Within HSE06 on r²SCAN geometries, an O atom (bonded to 1 In, 1 Ga and 2 Zn; 3.82 Å from the defect) at an O vacancy holding two H (charge +2; as one H on metal and a hydroxyl; the missing O was bonded to 1 In, 1 Ga and 1 Zn; nearest metals Ga at 1.6 Å, Zn at 2.0 Å, Zn at 3.0 Å, In at 3.0 Å and In at 3.6 Å) in low-density amorphous structure of InGaZnO4 at 5.24 grams per cubic centimetre (remark: such values missed their lab check; a learned potential made the glass) is found to have a quadrupole coupling C_Q of ¹⁷O of 2.51 MHz.
Within LAK on r²SCAN geometries, an O atom (bonded to 2 In, 1 Ga and 1 Zn at 2.08 to 2.14 Å) in amorphous In-Ga-Zn oxide (In:Ga:Zn = 5:1:6) (defect-free, quenched sample 4) (remark: such values missed their lab check; a learned potential made the glass) is found to have a quadrupole coupling C_Q of ¹⁷O of -2.42 MHz.